{"compound": "potassium yttrium tetrafluoride (KYF4)", "space_group": "P3_1, No. 144", "method": "r²SCAN", "mean Bader effective charge QB of K [e]": 0.90, "mean Bader effective charge QB of Y [e]": 2.40, "mean Bader effective charge QB of F [e]": -0.83}
{"compound": "cobalt disilicide (CoSi2)", "space_group": "Cmce, No. 64", "method": "r²SCAN", "plasma energy [eV]": 4.13, "rms band velocity at the Fermi level [×10⁵ m/s]": 5.88, "bulk resistivity × electron mean free path [×10⁻¹⁶ Ω m²]": 18.1, "minimum plasma frequency [eV]": 2.07, "plasma frequency along the direction where it is highest [eV]": 4.90, "electrical resistivity times electron mean free path (ρ·λ) for transport along the best axis [×10⁻¹⁶ Ω m²]": 13.1, "lab value": "CoSi2 (Fm-3m): plasma energy 5.8 eV (optical)"}
{"compound": "C14H13IN2PdS", "space_group": "P-1, No. 2", "method": "r2SCAN+rVV10", "splitting of the top two valence bands [eV]": 0.09}
{"compound": "Sr3NiAu", "space_group": "C2/m", "method": "r²SCAN", "Vzz(Ni) [×10²¹ V/m²]": -2.72, "(Vxx − Vyy)/Vzz at the Ni site": 0.25, "size of the Ni NMR quadrupolar coupling CQ [MHz]": 10.7, "highest-frequency Ni NQR line [MHz]": 5.39}